Task: estimate the optB88-vdW//rev-vdW-DF2 result for dissociation of adsorbed CHCHCHC into CCHCHC* and H* on Al-terminated Ni2Al3(10-11) (remark: not checked against measurements).
Answer: reaction energy E_rxn, non-interacting separate adsorbates 0.38 eV

Q: What does RPBE//rev-vdW-DF2 give for *CH3CCHC → *CH2CCHC + *H over Rh(100) (remark: not checked against measurements)?
A: The reaction energy E_rxn, non-interacting separate adsorbates is 0.06 eV.

Q: What does r²SCAN+rVV10//rev-vdW-DF2 give for the reaction of adsorbed SiBr with adsorbed H to give adsorbed HBr and adsorbed Si on the Si-terminated (110) surface of Mo5Si3 (remark: not checked against measurements)?
A: The reaction energy E_rxn, non-interacting separate adsorbates is 1.91 eV.

Task: estimate the RPBE//rev-vdW-DF2 result for dissociation of adsorbed NHNH into 2 adsorbed NH on Pt(111) (remark: not checked against measurements).
Answer: reaction energy E_rxn, non-interacting separate adsorbates -1.08 eV

Task: estimate the RPBE//r²SCAN+rVV10 result for the etch step F2(g) → F (on a further Ge and a further Si) + F (on the site's own Si), with the surface's Ge-Si parted (the first reaction of F2 near the Si-Ge dimer bond of (*GeH)(*Si)2SiH) on Si0.5Ge0.5(100)(2×1) with two H per dimer (one on each atom) (at a site with one Si that starts bonded to H at 1.49, Si at 2.35, Si at 2.36 and Ge at 2.46 Å, 1.22 nm² cell) (remark: not checked against measurements; one random arrangement of the alloy).
Answer: ΔE_rxn from isolated reactants to product -5.14 eV

Q: What does r²SCAN+rVV10 give for the reaction Si-O + HCl → Si-Cl + H-O of one molecule with one Si-O bond in amorphous-phase HfSiO4 (at one 1.62 Å bond picked as typical, with the attacked Si bonded to 4 O, and the leaving O to 2 Si at an angle of 138° to the bond) (remark: this method missed its lab check on reaction energies; a learned potential made the glass; other bonds change too; the search is unsure in glasses with a metal; the attacked bond doesn't fully break)?
A: The net reaction energy E_rxn (reference: molecule in vacuum and empty glass matrix, negative values favorable) is 1.41 eV.

Task: estimate the optB88-vdW//rev-vdW-DF2 result for H abstraction from HCOOH* to give HCOO* and H* on Ru(10-15) bearing 1.8 PhEt per nm² (1.69 nm² cell, PhEt: ethylbenzene) (remark: not checked against measurements; an adsorbed state may be short-lived).
Answer: reaction energy E_rxn, non-interacting separate adsorbates -1.57 eV

Q: What does RPBE//rev-vdW-DF2 give for the dissociation of adsorbed H2 into 2 adsorbed H atoms on Ir(211) at an EtCp coverage of 2.2 nm⁻² (1.82 nm² cell) (remark: not checked against measurements)?
A: The reaction energy E_rxn, non-interacting separate adsorbates is -0.97 eV.

Task: estimate the r²SCAN+rVV10 result for the reaction Ta-N + HCl → Ta-Cl + H-N of one molecule with one Ta-N bond in amorphous-phase Ta3N5 (at one 2 Å bond picked for a low transition state, with the attacked Ta bonded to 5 N, and the leaving N to 3 Ta at angles of 113° and 137° to the bond) (remark: this method missed its lab check on reaction energies; a learned potential made the glass; other bonds change too; the search is unsure in glasses with a metal; the molecule splits at another bond first; the attacked bond doesn't fully break).
Answer: net reaction energy E_rxn (reference: molecule in vacuum and empty glass matrix, negative values favorable) -0.20 eV

Task: estimate the rev-vdW-DF2//r²SCAN+rVV10 result for the reaction Cl* + H* → HCl(g) (recombinative desorption) at facing atoms of two dimer rows (Ge-Cl and Sn-H) on otherwise H-covered Ge(001) with a (2×1) reconstruction (2.56 nm² cell) (remark: not checked against measurements).
Answer: ΔE_rxn (separated products) 1.88 eV, reaction energy with products still adsorbed 1.68 eV and E_des of the gaseous product 0.20 eV

Q: What does optB88-vdW//rev-vdW-DF2 give for the reaction Hf(CpH)Cl* → Hf(CpH)* + Cl* on Hf/N-terminated HfN(100) (remark: this method puts whole depositions too far uphill)?
A: The reaction energy E_rxn, non-interacting separate adsorbates is 0.57 eV.

Q: What does rev-vdW-DF2 give for HCHO* → CH2* + O*, Al/Cu-terminated η2-CuAl(001), axes b < c < a (remark: not checked against measurements)?
A: The reaction energy E_rxn, non-interacting separate adsorbates is -0.76 eV.